tetragonal K₂MgGeS₄ (I4̄2m)
functional: r2SCAN
ε_∞ (isotropic average): 4.010
n_∞ (orientational average): 2.002
optical birefringence (extraordinary minus ordinary): 0.122

monoclinic Sr₂ZnO₂Br₂ (C2/m)
functional: r²SCAN+D3(BJ)-ATM
ε_∞ (isotropic average): 3.500
n_∞ (orientational average): 1.871

KAuI2 (P63/mmc)
functional: PBEsol
ε_∞ (isotropic average): 2.817
n_∞ (orientational average): 1.678
optical birefringence (extraordinary minus ordinary): 0.400

trigonal MgZn₅S₃Se₃ (P3m1), (0001) biaxial strain, ε = +1.2%
functional: r²SCAN+D3(BJ)-ATM
ε_∞ (isotropic average): 5.514
n_∞ (orientational average): 2.348
optical birefringence (extraordinary minus ordinary): -0.029

Sr2GaBiO6 (C2/m)
functional: r2SCAN
remark: doubtful
ε_∞ (isotropic average): 5.101
n_∞ (orientational average): 2.259

tetragonal AgAl₃As₂Te₂ (P4̄m2), (100) biaxial strain, ε = -0.8%
functional: r²SCAN+D3(BJ)
remark: doubtful
ε_∞ (isotropic average): 8.001
n_∞ (orientational average): 2.829

trigonal Cd₂HgZn₃Se₆ (P3m1), in the unit cell of Cd₂HgZn₃S₆
functional: PBEsol
remark: doubtful
ε_∞ (isotropic average): 8.362
n_∞ (orientational average): 2.892

orthorhombic PbTi₂SnO₆ (Amm2), (001) biaxial strain, ε = +1.2%
functional: PBEsol
remark: doubtful
ε_∞ (isotropic average): 6.913
n_∞ (orientational average): 2.629

rhombohedral Lu₆WO₁₂ (R3̄)
functional: r2SCAN
ε_∞ (isotropic average): 4.388
n_∞ (orientational average): 2.095
optical birefringence (extraordinary minus ordinary): -0.045

tetragonal Ba₂CdSe₂F₂ (P4̄m2)
functional: LDA
ε_∞ (isotropic average): 5.105
n_∞ (orientational average): 2.259
optical birefringence (extraordinary minus ordinary): -0.248
lowest optical-branch frequency at the BZ center (negative for an imaginary mode): 62.56 cm^-1

monoclinic MgAg₂SiSe₂S₂ (Pc)
functional: r2SCAN
ε_∞ (isotropic average): 5.664
n_∞ (orientational average): 2.380

orthorhombic MgSnS₃ (Pnma)
functional: r2SCAN
remark: doubtful
ε_∞ (isotropic average): 8.541
n_∞ (orientational average): 2.922

SrH2PbO2Br2 (Cm)
functional: PBEsol
ε_∞ (isotropic average): 4.197
n_∞ (orientational average): 2.049

cubic ordered Na₀.₅K₀.₅In₀.₅Ga₀.₅F₃ (F4̄3m)
functional: LDA
ε_∞ (isotropic average): 2.864
n_∞ (orientational average): 1.692
optical birefringence (extraordinary minus ordinary): 0.000

trigonal RbKPtC₂ (P3m1)
functional: r2SCAN
remark: doubtful
ε_∞ (isotropic average): 6.666
n_∞ (orientational average): 2.582

tetragonal Na₂LiGaI₄ (I4/mmm)
functional: PBEsol
ε_∞ (isotropic average): 5.168
n_∞ (orientational average): 2.273
optical birefringence (extraordinary minus ordinary): -0.212

cubic ScRhZn₄ (F4̄3m)
functional: PBEsol
remark: doubtful
ε_∞ (isotropic average): 28.95
n_∞ (orientational average): 5.381

monoclinic HgSbOSe (C2)
functional: PBEsol
remark: doubtful: differences from other cells or methods may come from unequal k-meshes, smearings or other settings
ε_∞ (isotropic average): 12.90

In2LuAlSe6 (R3)
functional: r2SCAN
remark: doubtful
ε_∞ (isotropic average): 8.946
n_∞ (orientational average): 2.991

tetragonal Cu₂CaSiS₄ (I4̄2m)
functional: AK13
ε_∞ (isotropic average): 5.470
n_∞ (orientational average): 2.339

Zr3TiN4O2 (Cm)
functional: PBEsol
remark: doubtful
ε_∞ (isotropic average): 9.123
n_∞ (orientational average): 3.020

hexagonal LiBeBi (P6₃mc)
functional: HLE16
remark: doubtful
ε_∞ (isotropic average): 16.96
n_∞ (orientational average): 4.119

monoclinic BaPb₂O₃ (C2/c)
functional: PBEsol
ε_∞ (isotropic average): 5.782
n_∞ (orientational average): 2.405

A-type Y₂O₃ (P3̄m1)
functional: LDA
ε_∞ (isotropic average): 4.474
n_∞ (orientational average): 2.115
optical birefringence (extraordinary minus ordinary): -0.045
expt.: Y2O3 (Ia-3): electronic permittivity = 3.7 (from n squared); Y2O3 (phase not stated): refractive index = 1.97 (at 589 nm, cation coordination 7, mean if anisotropic)